Relaxed structures from a DFT study of an In vacancy near the interface of Al2O3 on cation-terminated In0.5Ga0.5As(001)

They can include metastable forms and reference structures, such as a clean host or a free molecule. Learned potentials proposed many of the starting structures, and made any amorphous part.

A periodic cell (Al58As48Ga28H2In27O98, charge -1), relaxed in r2SCAN:
261
Lattice="11.849 0 0 0 11.7451 0 0.4268 0.5867 31.418" pbc="T T T"
In 0.465 0.068 0.067
Ga 9.064 3.13 0.124
O 0.629 4.068 0.061
In 6.497 5.623 0.064
O 7.88 10.592 0.155
In 11.321 6.596 0.3
In 6.152 0.069 0.511
Ga 2.903 9.13 0.856
Ga 8.992 9.295 0.893
H 2.829 2.09 1.059
As 4.422 4.566 1.379
As 7.699 1.791 1.703
As 10.159 4.733 1.739
As 1.57 7.393 1.784
As 7.572 7.475 1.761
As 1.681 1.542 1.882
Ga 0.528 3.706 1.917
As 10.584 10.781 1.911
As 4.409 10.608 2.009
In 5.991 3.329 3.042
Ga 3.244 5.988 3.077
Ga 9.153 0.447 3.308
In 6.044 8.975 3.284
In 0.143 9.069 3.276
Ga 8.854 6.103 3.353
Ga 3.045 0.264 3.509
As 1.636 4.516 4.276
As 10.55 2.05 4.504
As 7.697 10.557 4.604
As 4.535 1.791 4.679
As 4.367 7.563 4.675
As 10.332 7.588 4.684
As 7.546 4.593 4.758
As 1.666 10.503 4.843
In 0.16 6.001 5.93
Ga 2.983 3.188 5.974
In 6.083 0.228 6.117
In 11.817 0.382 6.061
Ga 9.05 3.131 6.096
Ga 8.98 9.085 6.128
In 5.973 6.12 6.161
Ga 3.055 9.018 6.202
As 1.684 1.733 7.549
As 7.646 1.715 7.61
As 4.332 4.627 7.551
As 10.377 4.663 7.55
As 1.653 7.505 7.558
As 7.607 7.609 7.594
As 4.447 10.525 7.6
As 10.339 10.556 7.585
Ga 3.052 0.266 9.016
In 5.991 3.19 9.009
In 11.945 3.191 9.041
Ga 3.032 6.094 9.042
Ga 9.012 6.133 9.009
In 11.922 9.033 9.004
Ga 8.98 0.24 9.075
In 6.016 9.058 9.089
As 4.411 1.727 10.517
As 10.358 1.71 10.541
As 1.664 4.675 10.542
As 7.619 4.676 10.482
As 4.412 7.545 10.527
As 10.349 7.575 10.534
As 1.666 10.524 10.477
As 7.62 10.521 10.559
Ga 3.006 9.027 11.919
In 11.945 0.227 12.017
In 6.045 0.295 11.99
Ga 3.039 3.208 11.959
Ga 8.985 3.216 11.958
In 6.052 6.12 12.02
In 11.939 6.13 12.05
Ga 8.97 9.021 11.994
As 4.392 10.492 13.327
As 1.659 1.795 13.45
As 7.63 1.804 13.462
As 4.42 4.639 13.46
As 10.351 4.63 13.517
As 1.67 7.636 13.522
As 7.652 7.567 13.545
As 10.32 10.472 13.469
Ga 3.074 12.002 14.725
Ga 8.992 0.28 14.857
Ga 3.058 6.111 14.902
In 5.989 9.124 14.861
In 5.972 3.182 14.987
Ga 9.015 6.054 15.039
In 11.81 8.982 15.039
In 11.931 3.2 15.067
As 1.608 10.695 16.195
As 4.494 1.463 16.32
As 7.458 10.756 16.283
As 4.499 7.556 16.362
As 10.364 1.572 16.477
As 7.642 4.534 16.517
As 1.769 4.699 16.463
As 10.379 7.43 16.663
Ga 2.903 9.05 17.395
Ga 8.757 9.11 17.479
Ga 3.072 2.907 17.62
In 6.415 6.439 17.785
In 0.426 0.486 18.002
Ga 8.875 2.811 17.988
O 1.535 7.996 18.146
In 6.085 0.391 18.265
In 0.5 6.181 18.286
O 7.383 8.158 18.383
O 1.625 2.122 18.584
O 7.848 1.493 18.923
O 4.338 3.33 18.943
H 9.647 3.685 19.014
O 2.828 10.019 19.081
O 8.759 10.166 19.106
O 3.384 6.023 19.509
O 4.346 0.702 19.604
Al 1.371 8.982 19.581
Al 7.236 9.295 19.749
O 5.741 10.248 19.669
O 0.741 4.625 19.759
Al 4.592 4.837 19.784
O 6.084 5.83 19.789
O 11.524 9.344 19.83
O 11.671 11.771 19.94
Al 1.17 2.957 20.07
Al 10.205 10.642 20.115
Al 4.055 10.786 20.14
O 11.811 6.964 20.464
Al 4.392 2.246 20.58
Al 8.026 1.481 20.745
O 11.488 2.505 20.83
O 6.291 2.213 20.901
O 2.288 8.319 20.944
Al 3.121 6.812 20.996
O 9.591 0.494 21.107
O 2.617 2.933 21.093
Al 0.481 5.517 21.243
O 7.219 8.212 21.191
Al 11.03 8.343 21.331
O 4.77 4.031 21.378
Al 6.221 6.715 21.357
O 9.612 9.536 21.395
O 8.588 3.1 21.503
Al 11.451 0.839 21.616
O 3.213 10.622 21.795
Al 6.729 3.695 21.915
O 7.365 11.938 21.93
Al 10.317 3.288 21.951
O 2.145 5.659 21.989
O 4.574 6.93 21.985
O 4.324 1.201 22.183
O 10.98 4.915 22.229
O 1.27 0.929 22.391
Al 3.092 4.082 22.443
O 6.95 5.445 22.364
O 9.924 7.396 22.472
Al 8.522 8.557 22.491
O 0.363 9.053 22.517
Al 2.18 9.249 22.463
Al 6.003 1.091 22.627
Al 9.005 11.506 22.807
Al 2.891 12.103 22.832
O 10.89 11.442 23.008
O 11.03 2.342 23.272
O 6.543 2.7 23.365
Al 10.303 6.031 23.492
O 1.631 3.751 23.622
O 2.901 8.1 23.631
O 4.184 4.75 23.711
O 8.577 9.971 23.659
Al 1.053 2.067 23.795
Al 3.831 6.562 23.815
O 7.632 7.696 23.832
Al 11.829 10.229 23.809
O 8.87 1.171 23.959
Al 7.284 5.999 24.055
O 1.817 10.338 24.059
O 8.97 5.183 24.247
O 6.194 0.467 24.397
O 2.818 1.286 24.372
O 11.776 6.357 24.445
Al 7.361 1.782 24.608
O 5.311 6.827 24.729
Al 1.207 5.108 24.75
Al 10.332 1.706 24.929
Al 2.417 8.981 25.094
Al 8.191 8.953 25.092
O 12.111 1.453 25.24
O 11.042 9.56 25.228
Al 5.059 4.639 25.262
O 6.817 4.788 25.257
O 2.653 5.951 25.261
O 6.368 9.562 25.393
O 9.499 7.574 25.561
Al 8.565 4.153 25.729
Al 11.42 7.767 25.71
O 10.276 3.384 25.82
Al 3.701 1.469 25.904
Al 5.416 8.171 25.899
Al 6.094 11.239 25.889
O 4.646 3.023 26.001
O 7.867 2.528 26.063
O 1.26 8.313 26.211
O 3.744 8.765 26.212
O 9.768 0.511 26.292
O 1.067 4.313 26.339
O 4.587 11.825 26.57
O 8.605 9.721 26.68
Al 10.305 10.514 26.69
Al 0.752 1.057 26.851
O 4.552 5.366 26.911
Al 2.642 5.121 27.049
O 12.129 11.173 27.043
O 2.401 1.52 27.146
Al 11.458 3.684 27.148
O 11.158 6.543 27.057
Al 9.392 6.661 27.065
O 6.595 7.478 27.073
O 6.956 12.082 27.235
O 8.73 5.059 27.268
Al 8.479 1.293 27.392
Al 2.626 8.103 27.602
Al 4.873 3.677 27.772
O 11.563 2.071 27.881
O 1.931 6.471 28.003
Al 7.638 8.857 28.027
Al 5.629 6.345 28.14
O 10.833 9.464 28.195
O 3.128 3.84 28.25
O 4.192 7.565 28.402
O 6.053 9.718 28.413
Al 5.418 12.135 28.397
O 8.794 2.686 28.533
O 6.283 4.627 28.486
Al 12.118 6.22 28.473
O 8.875 7.492 28.459
O 4.911 2.124 28.553
Al 0.39 10.408 28.6
Al 8.026 4.237 28.743
O 1.986 9.527 28.673
Al 3.063 1.99 28.79
O 11.831 4.499 28.76
O 9.249 12.074 28.853
O 3.698 11.922 29.158
Al 10.595 1.406 29.25
Al 5.218 8.572 29.43
Al 9.99 8.506 29.459
O 8.435 9.531 29.501
O 6.221 7.133 29.746
O 11.42 7.211 29.679
O 11.799 11.775 29.69
Al 3.04 10.473 29.764
Al 8.083 11.18 29.819
O 6.515 12.025 29.867
O 1.753 2.213 29.996
Al 0.619 3.565 30.187
O 8.344 4.76 30.441
O 10.871 2.651 30.595
O 4.201 9.389 30.577
O 10.454 8.868 31.165
O 2.136 10.746 31.239

A periodic cell (Al58As48Ga28H2In27O98, charge -2, net moment 1 μB), relaxed in r2SCAN:
261
Lattice="11.849 0 0 0 11.7451 0 0.4268 0.5867 31.418" pbc="T T T"
In 6.636 5.571 0.018
In 0.386 0.06 0.086
O 7.925 10.63 0.147
Ga 9.192 3.257 0.18
In 11.238 6.584 0.352
In 6.187 0.071 0.526
H 3.059 1.272 0.768
Ga 2.895 9.139 0.898
Ga 8.987 9.313 0.931
Ga 2.057 3.866 1.051
As 4.262 4.889 1.53
As 1.899 1.509 1.721
As 7.672 1.877 1.67
As 10.45 4.616 1.838
As 1.498 7.454 1.84
As 7.545 7.521 1.793
As 4.45 10.589 2.036
As 10.547 10.832 1.964
In 5.888 3.345 3.01
Ga 8.933 6.042 3.189
Ga 9.088 0.523 3.328
In 6.045 8.976 3.348
In 0.098 9.122 3.339
Ga 2.948 6.059 3.352
Ga 3.104 0.289 3.519
As 10.533 2.103 4.515
As 1.517 4.406 4.475
As 4.506 1.856 4.743
As 7.521 4.645 4.676
As 10.309 7.567 4.69
As 7.684 10.592 4.651
As 4.331 7.611 4.757
As 1.667 10.569 4.859
In 0.141 6.022 6.012
In 6.075 0.282 6.141
In 11.814 0.448 6.078
Ga 9.004 3.184 6.075
Ga 2.989 3.301 6.098
Ga 8.992 9.093 6.129
In 5.989 6.142 6.16
Ga 3.039 9.085 6.253
As 1.687 1.769 7.606
As 7.643 1.759 7.637
As 4.393 4.681 7.641
As 10.317 4.7 7.593
As 1.643 7.558 7.61
As 7.602 7.641 7.616
As 4.438 10.588 7.644
As 10.345 10.587 7.596
Ga 8.986 6.168 9.048
In 11.916 9.082 9.039
Ga 3.037 0.306 9.065
Ga 8.985 0.273 9.078
In 6.019 3.223 9.072
In 11.921 3.231 9.052
Ga 3.042 6.149 9.074
In 6.011 9.097 9.097
As 1.663 10.557 10.528
As 10.353 1.742 10.569
As 4.411 1.763 10.559
As 1.659 4.712 10.556
As 7.625 4.713 10.551
As 4.417 7.593 10.566
As 10.341 7.614 10.564
As 7.622 10.554 10.575
In 6.049 0.324 12.008
In 11.94 0.265 12.043
Ga 3.032 3.247 11.976
Ga 8.996 3.247 11.993
Ga 3.007 9.061 11.952
Ga 8.967 9.058 12.015
In 6.047 6.161 12.053
In 11.939 6.166 12.062
As 4.399 10.524 13.355
As 1.662 1.828 13.475
As 7.637 1.828 13.489
As 4.415 4.674 13.485
As 10.365 4.662 13.547
As 1.672 7.662 13.549
As 10.319 10.505 13.498
As 7.658 7.6 13.577
Ga 3.078 0.287 14.741
Ga 8.998 0.312 14.884
Ga 3.058 6.139 14.925
In 5.993 9.154 14.882
In 5.975 3.212 14.994
In 11.942 3.23 15.089
Ga 9.022 6.081 15.058
In 11.814 9.01 15.054
As 1.614 10.72 16.214
As 4.506 1.488 16.331
As 7.471 10.777 16.307
As 4.506 7.582 16.381
As 10.377 1.602 16.5
As 7.647 4.555 16.532
As 1.78 4.723 16.489
As 10.389 7.454 16.684
Ga 2.91 9.073 17.406
Ga 8.772 9.129 17.497
Ga 3.087 2.929 17.627
In 6.423 6.463 17.793
In 0.434 0.506 18.02
Ga 8.887 2.844 18.001
O 1.549 8.012 18.164
In 6.102 0.413 18.267
In 0.5 6.202 18.298
O 7.399 8.176 18.398
O 1.645 2.137 18.593
O 7.871 1.512 18.932
O 4.357 3.344 18.952
H 9.652 3.724 19.028
O 2.838 10.037 19.097
O 8.776 10.18 19.129
O 3.406 6.037 19.522
O 4.364 0.713 19.608
Al 1.387 8.997 19.596
O 5.752 10.255 19.686
O 0.764 4.642 19.772
Al 4.614 4.851 19.792
O 6.104 5.844 19.799
Al 7.25 9.312 19.764
O 11.538 9.354 19.846
O 11.692 11.781 19.962
Al 1.188 2.973 20.075
Al 10.226 10.657 20.131
Al 4.073 10.798 20.149
O 11.828 6.976 20.483
Al 4.41 2.259 20.58
Al 8.048 1.488 20.75
O 11.503 2.518 20.822
O 6.311 2.221 20.906
Al 3.142 6.825 21.008
O 2.306 8.331 20.958
O 9.612 0.506 21.121
O 2.636 2.943 21.098
O 7.24 8.222 21.201
Al 0.502 5.529 21.257
Al 11.05 8.357 21.346
O 4.79 4.039 21.384
Al 6.241 6.726 21.366
O 9.633 9.555 21.418
O 8.606 3.11 21.508
Al 11.465 0.862 21.64
O 3.237 10.627 21.808
Al 10.337 3.3 21.948
Al 6.749 3.701 21.92
O 7.382 11.935 21.92
O 2.168 5.671 22.001
O 4.596 6.941 21.997
O 4.345 1.209 22.179
O 11.002 4.922 22.24
O 1.294 0.933 22.391
Al 3.114 4.09 22.447
O 6.966 5.45 22.367
O 9.943 7.405 22.479
Al 8.539 8.564 22.501
O 0.383 9.062 22.531
Al 2.201 9.257 22.479
Al 6.025 1.095 22.618
Al 9.021 11.501 22.809
Al 2.916 12.113 22.828
O 10.905 11.446 23.029
O 11.056 2.32 23.246
O 6.56 2.701 23.367
Al 10.322 6.043 23.504
O 1.65 3.756 23.618
O 2.923 8.106 23.643
O 4.205 4.752 23.716
O 8.586 9.974 23.672
Al 1.089 2.066 23.799
Al 3.851 6.565 23.828
O 7.648 7.695 23.833
Al 11.848 10.233 23.828
O 8.878 1.178 23.947
Al 7.3 6 24.059
O 1.836 10.342 24.074
O 8.986 5.181 24.231
O 6.21 0.46 24.382
O 2.843 1.298 24.363
O 11.801 6.359 24.45
Al 7.371 1.778 24.61
O 5.332 6.821 24.741
Al 1.235 5.112 24.752
Al 10.358 1.681 24.903
Al 8.205 8.944 25.102
Al 2.44 8.987 25.11
O 12.135 1.438 25.23
O 11.057 9.552 25.237
Al 5.081 4.638 25.268
O 6.841 4.78 25.251
O 2.681 5.952 25.269
O 6.38 9.548 25.389
O 9.518 7.559 25.553
Al 8.59 4.141 25.704
Al 11.445 7.768 25.722
O 10.297 3.365 25.77
Al 3.727 1.462 25.898
Al 5.429 8.164 25.918
Al 6.103 11.226 25.869
O 4.68 3.012 25.991
O 7.883 2.52 26.068
O 1.282 8.314 26.218
O 3.762 8.763 26.226
O 1.094 4.299 26.324
O 9.788 12.233 26.26
O 4.596 11.803 26.544
O 8.616 9.706 26.688
Al 10.319 10.501 26.706
Al 0.77 1.045 26.85
O 4.585 5.351 26.923
O 2.424 1.503 27.129
Al 11.465 3.677 27.107
Al 2.664 5.111 27.065
O 11.185 6.566 27.07
Al 9.42 6.658 27.069
O 6.618 7.467 27.072
O 12.142 11.164 27.05
O 8.786 5.038 27.238
O 6.969 12.062 27.21
Al 8.504 1.249 27.362
Al 2.635 8.098 27.621
Al 4.914 3.652 27.768
O 11.588 2.073 27.861
O 1.94 6.46 28.007
Al 7.64 8.842 28.039
Al 5.668 6.326 28.149
O 3.164 3.817 28.243
O 10.837 9.464 28.209
O 4.204 7.548 28.403
O 6.042 9.706 28.415
Al 5.443 12.084 28.399
O 4.939 2.087 28.53
O 8.921 2.642 28.492
O 6.351 4.587 28.464
Al 12.127 6.222 28.504
O 8.886 7.485 28.458
Al 12.236 10.42 28.624
Al 8.116 4.195 28.712
O 11.804 4.495 28.701
O 1.983 9.523 28.692
Al 3.097 1.946 28.774
O 9.259 12.037 28.814
O 3.723 11.886 29.145
Al 10.543 1.467 29.22
Al 9.994 8.502 29.476
Al 5.217 8.553 29.451
O 8.427 9.517 29.51
O 6.238 7.118 29.735
O 11.418 7.218 29.7
O 11.771 11.796 29.685
Al 3.039 10.463 29.793
Al 8.107 11.172 29.822
O 6.539 12.013 29.864
O 1.788 2.176 29.962
Al 0.657 3.532 30.068
O 8.516 4.742 30.347
O 10.938 2.666 30.585
O 4.191 9.367 30.6
O 1.327 4.769 31.114
O 10.435 8.883 31.184
O 2.136 10.766 31.26

A periodic cell (Al58As48Ga28H2In27O98, charge -2, net moment 1 μB), relaxed in r2SCAN:
261
Lattice="11.849 0 0 0 11.7451 0 0.4268 0.5867 31.418" pbc="T T T"
In 6.539 5.675 0.054
In 0.49 0.129 0.175
Ga 9.147 3.265 0.164
O 7.903 10.625 0.173
In 11.293 6.59 0.338
Ga 2.686 3.364 0.351
In 6.167 0.111 0.511
Ga 2.917 9.157 0.913
Ga 8.984 9.305 0.919
As 4.416 4.784 1.554
As 7.713 1.843 1.676
As 10.474 4.596 1.775
As 1.557 7.427 1.816
As 7.555 7.484 1.79
As 1.687 1.741 1.963
As 4.428 10.66 2.026
As 10.576 10.783 1.951
In 5.968 3.271 3.081
Ga 8.979 6 3.174
Ga 9.146 0.483 3.317
Ga 3.029 6.006 3.279
In 6.019 8.985 3.315
In 0.143 9.086 3.33
Ga 3.033 0.365 3.471
As 1.581 4.342 4.411
As 10.571 2.072 4.513
As 7.713 10.553 4.617
As 7.582 4.624 4.691
As 10.346 7.529 4.669
As 4.348 7.578 4.729
As 4.525 1.81 4.756
As 1.702 10.549 4.839
In 0.195 5.97 5.966
In 6.102 0.23 6.127
In 11.85 0.41 6.068
Ga 9.047 3.152 6.084
Ga 3.031 3.286 6.088
In 6.022 6.129 6.142
Ga 9.021 9.058 6.109
Ga 3.058 9.059 6.233
As 1.716 1.75 7.592
As 7.662 1.726 7.623
As 4.423 4.672 7.629
As 10.366 4.675 7.578
As 1.663 7.528 7.587
As 7.63 7.621 7.606
As 4.459 10.552 7.636
As 10.364 10.562 7.581
In 11.952 3.203 9.05
Ga 9.022 6.146 9.031
In 11.936 9.053 9.021
Ga 9.005 0.247 9.069
Ga 3.061 0.285 9.051
In 6.041 3.198 9.057
Ga 3.063 6.132 9.064
In 6.035 9.071 9.094
As 4.43 1.745 10.549
As 7.649 4.693 10.53
As 1.68 10.536 10.511
As 10.371 1.721 10.561
As 1.682 4.695 10.551
As 4.435 7.574 10.562
As 10.362 7.595 10.557
As 7.64 10.535 10.57
Ga 3.023 9.047 11.945
In 11.959 0.244 12.033
In 6.066 0.308 12.002
Ga 3.052 3.231 11.972
Ga 9.013 3.23 11.984
In 6.068 6.138 12.043
Ga 8.985 9.04 12.01
In 11.958 6.148 12.057
As 4.411 10.512 13.351
As 1.675 1.814 13.469
As 7.649 1.817 13.483
As 10.376 4.649 13.541
As 4.431 4.66 13.482
As 1.685 7.65 13.545
As 10.333 10.49 13.492
As 7.67 7.585 13.57
Ga 3.09 0.277 14.74
Ga 9.007 0.297 14.876
Ga 3.071 6.128 14.922
In 6.004 9.14 14.879
In 5.987 3.199 14.996
In 11.951 3.217 15.083
Ga 9.033 6.071 15.055
In 11.825 8.998 15.053
As 1.622 10.713 16.212
As 4.508 1.484 16.337
As 7.473 10.773 16.302
As 4.512 7.574 16.383
As 10.38 1.592 16.495
As 7.657 4.55 16.532
As 1.783 4.719 16.485
As 10.394 7.449 16.684
Ga 2.916 9.068 17.41
Ga 8.773 9.128 17.496
Ga 3.084 2.928 17.632
In 6.431 6.457 17.797
In 0.439 0.504 18.016
Ga 8.891 2.834 18
O 1.548 8.014 18.165
In 6.099 0.412 18.273
In 0.506 6.201 18.3
O 7.4 8.175 18.4
O 1.638 2.141 18.599
O 7.865 1.513 18.934
O 4.35 3.351 18.955
H 9.664 3.705 19.028
O 2.839 10.039 19.098
O 8.771 10.185 19.124
O 3.389 6.04 19.524
O 4.358 0.721 19.615
Al 1.382 9.004 19.595
O 5.75 10.264 19.684
O 0.746 4.644 19.776
Al 4.601 4.858 19.797
O 6.092 5.851 19.801
Al 7.247 9.315 19.763
O 11.534 9.361 19.847
O 11.687 11.789 19.957
Al 1.179 2.977 20.083
Al 10.219 10.663 20.13
Al 4.067 10.806 20.154
O 11.817 6.981 20.483
Al 4.404 2.267 20.588
Al 8.041 1.499 20.753
O 11.498 2.524 20.845
O 6.304 2.233 20.906
Al 3.125 6.831 21.009
O 2.294 8.34 20.96
O 9.606 0.512 21.117
O 2.628 2.951 21.102
O 7.228 8.23 21.203
Al 0.484 5.534 21.261
Al 11.041 8.362 21.348
O 4.78 4.048 21.388
Al 6.228 6.735 21.37
O 9.623 9.557 21.411
O 8.6 3.118 21.515
Al 11.464 0.859 21.634
O 3.225 10.641 21.81
Al 6.74 3.713 21.924
O 7.377 11.95 21.927
Al 10.328 3.304 21.97
O 2.151 5.679 22.002
O 4.58 6.95 21.994
O 4.337 1.22 22.189
O 10.985 4.933 22.25
O 1.283 0.947 22.404
O 6.956 5.463 22.374
Al 3.098 4.1 22.454
O 9.931 7.413 22.483
Al 8.529 8.573 22.503
O 0.371 9.069 22.536
Al 2.189 9.27 22.48
Al 6.017 1.105 22.628
Al 9.018 11.515 22.812
Al 2.905 12.125 22.841
O 10.903 11.454 23.017
O 11.043 2.35 23.284
O 6.555 2.713 23.368
Al 10.302 6.052 23.514
O 1.636 3.766 23.625
O 2.912 8.122 23.645
O 4.191 4.769 23.716
O 8.586 9.986 23.669
Al 1.068 2.078 23.815
Al 3.832 6.578 23.831
O 7.641 7.711 23.839
Al 11.838 10.245 23.829
O 8.882 1.18 23.957
Al 7.28 6.017 24.069
O 1.824 10.355 24.076
O 8.967 5.199 24.259
O 6.213 0.473 24.387
O 2.829 1.305 24.38
O 11.779 6.377 24.46
Al 7.375 1.79 24.606
O 5.32 6.849 24.73
Al 1.208 5.124 24.754
Al 10.337 1.712 24.943
Al 2.428 8.999 25.112
Al 8.203 8.966 25.105
O 11.048 9.582 25.248
O 12.119 1.46 25.256
Al 5.059 4.647 25.269
O 6.813 4.805 25.265
O 2.652 5.97 25.257
O 6.38 9.57 25.391
O 9.503 7.589 25.568
Al 8.559 4.17 25.745
Al 11.426 7.79 25.732
O 10.273 3.394 25.82
Al 3.719 1.472 25.916
Al 5.421 8.189 25.906
Al 6.115 11.249 25.88
O 4.651 3.034 25.989
O 7.872 2.54 26.054
O 1.266 8.339 26.227
O 3.751 8.773 26.229
O 9.771 0.527 26.302
O 1.069 4.314 26.331
O 4.601 11.813 26.547
O 8.61 9.735 26.692
Al 10.31 10.535 26.718
Al 0.77 1.064 26.869
O 4.543 5.379 26.91
Al 11.453 3.686 27.138
Al 2.641 5.122 27.056
O 11.162 6.582 27.077
Al 9.396 6.684 27.083
O 6.585 7.499 27.088
O 12.129 11.189 27.085
O 2.423 1.506 27.153
O 6.981 12.077 27.227
O 8.718 5.089 27.275
Al 8.484 1.324 27.414
Al 2.622 8.118 27.626
Al 4.875 3.678 27.772
O 11.569 2.076 27.892
O 1.931 6.477 27.996
Al 7.632 8.886 28.043
O 3.129 3.826 28.239
Al 5.611 6.367 28.151
O 10.833 9.48 28.216
O 4.181 7.579 28.426
O 6.034 9.745 28.418
Al 5.451 12.103 28.398
O 4.938 2.098 28.486
O 8.705 2.721 28.529
O 6.256 4.657 28.503
Al 12.123 6.234 28.496
O 8.867 7.516 28.474
Al 0.392 10.416 28.644
O 11.789 4.514 28.72
O 1.989 9.54 28.712
Al 3.107 1.958 28.807
Al 7.999 4.275 28.763
O 9.288 12.12 28.873
O 3.737 11.907 29.166
Al 10.679 1.379 29.306
Al 5.205 8.598 29.448
Al 9.99 8.519 29.479
O 8.438 9.568 29.502
O 11.431 7.235 29.694
O 6.214 7.162 29.751
Al 3.039 10.494 29.814
Al 8.124 11.22 29.842
O 11.817 11.752 29.766
O 1.726 2.12 29.94
O 6.548 12.042 29.866
Al 0.673 3.548 30.075
O 8.334 4.816 30.452
O 10.925 2.693 30.581
O 4.198 9.397 30.612
H 4.083 3.147 30.819
O 1.558 4.674 31.059
O 10.431 8.865 31.188
O 2.164 10.799 31.297
